Computed values

1. zinc-blende cadmium telluride [F-43m], Bi_Cd defect, charge +1, atom: Cd with 4 Te at 2.82 to 2.88 Å, 4.7 Å from the defect: PBEsol ΔSCF on r2SCAN geometries (remark: such values missed their lab check, which had only other elements) core-level Cd 3d binding-energy shift (relative to the perfect crystal) 0.27 eV
2. cubic gallium phosphide, Cd_Ga-N_P complex, charge -1, atom: Cd with 1 N at 2.31 Å and 3 P at 2.53 Å, part of the defect: HSE06 ΔSCF on r2SCAN geometries (remark: such values missed their lab check, which had only other elements; one k-point can split like atoms by about 0.3 eV) core-level Cd 3d binding-energy shift (relative to Cd on Ga's site at charge -1) 0.18 eV